DFT results

1. diniobium carbide (Nb₂C) (P-3m1), (10-10) facet, 10.9 Å slab: DFT-LDA density of states within about 0.2 eV of the Fermi energy 0.720 states/eV per atom
2. B2CTe (P3m1), sheet, 2 layers: PBE+rVV10L (remark: doubtful: differences from other cells or methods may come from unequal k-meshes, smearings or other settings) density of states within about 0.2 eV of the Fermi energy 0.267 states/eV per atom